When monoclinic Tl$_{3}$BS$_{3}$ in P2$_{1}$/m is calculated with Slack's formula on r2SCAN+rVV10's elastic constants, the κ$_{L}$ (Slack, 300 K) is 0.3 W m-1 K-1.
When orthorhombic ScWO$_{4}$ in Cmmm is calculated with Slack's formula on r2SCAN+U's elastic constants, the κ$_{L}$ (Slack, 300 K) is 18.3 W m-1 K-1.
We ran Slack's formula on r2SCAN+U's elastic constants on orthorhombic La$_{9}$Ni$_{5}$O$_{19}$ in Fmm2 and found that its κ$_{L}$ (Slack, 300 K) is 3.1 W m-1 K-1.
We ran Slack's formula on r2SCAN's elastic constants on tetragonal Ca$_{2}$SiB$_{2}$O$_{7}$ in P$\bar{4}$2$_{1}$m and found that its κ$_{L}$ (Slack, 300 K) is 13.6 W m-1 K-1.
We ran Slack's formula on r2SCAN's elastic constants on monoclinic SnGe$_{2}$O$_{6}$ in C2/c and found that its κ$_{L}$ (Slack, 300 K) is 6.3 W m-1 K-1.
When orthorhombic Ba$_{2}$Sc$_{2}$O$_{5}$ in Pbam is calculated with Slack's formula on r2SCAN+rVV10's elastic constants, the κ$_{L}$ (Slack, 300 K) is 5.1 W m-1 K-1.
We ran Slack's formula on r2SCAN+rVV10's elastic constants on pyrite-type zinc diselenide in Pa$\bar{3}$ and found that its κ$_{L}$ (Slack, 300 K) is 2.9 W m-1 K-1.
When orthorhombic yttrium(III) telluride in Fddd is calculated with Slack's formula on r2SCAN's elastic constants, the κ$_{L}$ (Slack, 300 K) is 2.4 W m-1 K-1.
We ran Slack's formula on r2SCAN+rVV10's elastic constants on MgHgO2 in R-3m and found that its κ$_{L}$ (Slack, 300 K) is 0.4 W m-1 K-1.
We ran Slack's formula on r2SCAN's elastic constants on SrAgAsO4 in Cmcm and found that its κ$_{L}$ (Slack, 300 K) is 1.0 W m-1 K-1.